Calculated properties

Within ωB97M-V//r2SCAN+rVV10, the reaction Al* + 3 F* + HBr(g) → AlF2Br(g) + HF(g) at the added Al atom (originally bonded to 5 F) on α-AlF3(01-12) with one added AlF3 unit (1.92 nm² cell) (remark: r2SCAN+rVV10 missed its lab check on which materials etch) is found to have an overall reaction energy per atom removed of 3.53 eV.

Within HSE06-D3(BJ)//r2SCAN+rVV10, the reaction Cu* + I* + CO(g) → Cu vacancy + CuI(CO)(g) at a top Cu atom (originally bonded to 3 I) on (110) CuI surface (1.52 nm² slab cell) (remark: not checked against measurements; includes a rearrangement of the surface; the vacancy's form may be peculiar to r2SCAN+rVV10) is found to have an overall reaction energy per atom removed of 2.78 eV.

The reaction In* + 3 F* + Zn(C2H5)2(g) → In vacancy + InF2(C2H5)(g) + ZnF(C2H5)(g) at a top In atom (originally bonded to 3 O and 3 F) on fluorinated bixbyite In2O3(111) with 3.4 F/nm² (1.78 nm² slab cell) was studied in r2SCAN+rVV10 (remark: this method missed its lab check on which materials etch), where its overall reaction energy per atom removed equals 5.79 eV.

Within ωB97M-V//r2SCAN+rVV10, the etch reaction LaCl3(s) + 2 CH4(g) → LaCl(CH3)2(g) + 2 HCl(g) of LaCl3 (bulk) [P63/m] (remark: only r2SCAN+rVV10 has a lab check's verdict) is found to have an overall reaction energy per atom removed of 9.33 eV.

Within HSE06-D3(BJ)//r2SCAN+rVV10, the reaction Al* + 3 F* + 2 Hhfac(g) → Al vacancy + AlF(hfac)2(g) + 2 HF(g) at a top Al atom (originally bonded to 2 O and 2 F) on amorphous Al2O3 (7.2 F nm⁻²) (1.11 nm² slab cell) (remark: r2SCAN+rVV10 missed its lab check on which materials etch; one patch of a glass that a learned potential made; the surface is metastable, as it has a lower form) is found to have an overall reaction energy per atom removed of 2.18 eV.

The reaction Ca* + 2 F* + 2 Sn(acac)2(g) → Ca vacancy + Ca(acac)2(g) + 2 SnF(acac)(g) at a top Ca atom (originally bonded to 7 F) on (111) CaF2 surface (1.52 nm² slab cell) was studied in RPBE//r2SCAN+rVV10 (remark: r2SCAN+rVV10 missed its lab check on which materials etch), where its overall reaction energy per atom removed equals 2.74 eV.

The etch reaction ZrF4(s) + 2 CO(g) → ZrF4(CO)2(g) of ZrF4 (bulk) [C2/c] was studied in rev-vdW-DF2//r2SCAN+rVV10 (remark: only r2SCAN+rVV10 has a lab check's verdict), where its overall reaction energy per atom removed equals 1.41 eV.

Within ωB97M-V//r2SCAN+rVV10, the reaction Zn* + 2 F* + 2 CH3SH(g) → Zn vacancy + Zn(SCH3)2(g) + 2 HF(g) at a top Zn atom (originally bonded to 4 F and 1 O) on fluorinated hexagonal wurtzite (P6_3mc) ZnO(10-10) with 11.9 F/nm² (1.34 nm² slab cell) (remark: r2SCAN+rVV10 missed its lab check on which materials etch; the surface is metastable, as it has a lower form) is found to have an overall reaction energy per atom removed of 2.31 eV.

Within HSE06-D3(BJ)//r2SCAN+rVV10, the etch reaction SnF4(s) + CH4(g) → SnF3(CH3)(g) + HF(g) of SnF4 (bulk) [I4/mmm] (remark: only r2SCAN+rVV10 has a lab check's verdict) is found to have an overall reaction energy per atom removed of 1.90 eV.

Within HSE06-D3(BJ)//r2SCAN+rVV10, the etch reaction HfF4(s) + PMe3(g) → HfF4(PMe3)(g) of HfF4 (bulk) [C2/c] (remark: only r2SCAN+rVV10 has a lab check's verdict) is found to have an overall reaction energy per atom removed of 1.41 eV.

Within ωB97M-V//r2SCAN+rVV10, the reaction Hf* + 4 F* + 4 Si(CH3)3(OCH3)(g) → Hf vacancy + Hf(OCH3)4(g) + 4 SiF(CH3)3(g) at a top Hf atom (originally bonded to already come out onto the surface, 6.3 Å from its site, and has 6 F) on fluorinated (-111) surface of monoclinic HfO2 with 18.3 F atoms per nm² (on a reconstructed surface, cell area 1.31 nm²) (remark: r2SCAN+rVV10 missed its lab check on which materials etch; the surface has many rebuilt forms, and lower ones may exist; the surface is metastable, as it has a lower form) is found to have an overall reaction energy per atom removed of 2.66 eV.

The reaction Zn* + 2 F* + 2 CH4(g) → Zn(CH3)2(g) + 2 HF(g) at the added Zn atom (originally bonded to 5 F) on ZnF2(110) + 1 ZnF2 unit (1.65 nm² slab cell) was studied in ωB97M-V//r2SCAN+rVV10 (remark: r2SCAN+rVV10 missed its lab check on which materials etch), where its overall reaction energy per atom removed equals 4.10 eV.